Simulation summary

CuInP2S6-type monolayer of CuGaP2Se6, P up, relaxed from a polar starting geometry by r2SCAN+rVV10 (remark: not checked against measurements; another form is lower than the polar one) → vertical centre-to-centre distance between the highest and lowest atoms 3.40 Å, out-of-plane 2D polarization (positive upward) 3.2 pC/m, voltage of the top-side vacuum with respect to the bottom-side vacuum 0.361 V
monolayer of TiOI2 isostructural with NbOI2, polar initial guess, then relaxed by PBEsol (remark: not checked against measurements; rough, as the gap is nearly or fully closed) → vertical centre-to-centre distance between the highest and lowest atoms 3.97 Å, dimerization amplitude Δd, long minus short M–M distance across the halogen bridges 0.000 Å